Computed values

r²SCAN gives largely disordered NbY on top of amorphous HfO$_2$, interfacial oxygen 2 nm⁻² (remark: a learned potential made the glass; this method failed its lab check) an effective work function of 3.471 eV. r²SCAN gives Tl3Cu on amorphous HfO2 (remark: a learned potential made the glass; this method failed a lab check: effective work function on HfO₂) an effective work function of 3.813 eV. r²SCAN predicts that NiSc on top of amorphous HfSiO$_4$ (remark: a learned potential made the glass; this method failed a lab check: effective work function on HfO₂) has an effective work function of 3.752 eV. r²SCAN gives crystalline NbOs on top of amorphous HfO$_2$, interfacial oxygen 4.5 nm⁻² (remark: a learned potential made the glass; this method failed its lab check) an effective work function of 4.230 eV.